At the rev-vdW-DF2//r2SCAN+rVV10 level, the reaction C6H4N3* + H2 → benzotriazole + H* at a full inhibitor layer of benzotriazole (bound by benzotriazole → C6H4N3* + ½ H2; 5.0 per nm²) on clean TiN (100) facet (in-plane cell area 1.78 nm²) (remark: r2SCAN+rVV10 missed its lab check on layers' densities and losses) shows a ΔE‡ (from the adsorbed state) of 0.52 eV, an apparent activation energy relative to the separated reactants of 0.39 eV, a final-state energy with products adsorbed, relative to reactants at infinite separation of -0.07 eV, a ΔE, separated reactants → separated products of 1.65 eV and an energy required to desorb the gaseous product of 1.73 eV.